According to DFT (PBEsol), a (100) thin film of Y2Mo2Ge2C (film thickness ~9 Å, plane indexed on the ordered lattice, Nb replacing the outermost Mo atoms) has a mean distance to the nearest neighbour of 2.304 Å, a height between the outermost atoms of 8.254 Å and a distance from a replaced site to the nearest atom of the rest of the film of 1.928 Å. At the TM level, a neutral Sb-on-Pd antisite (next to 3 Mg, 7 Pd and 2 Sb) in MgPd4Sb in C2/m (36-atom cell, from the pure elements) (remark: doubtful: it includes the strain energy of another functional's geometry) shows a defect formation energy of 0.31 eV.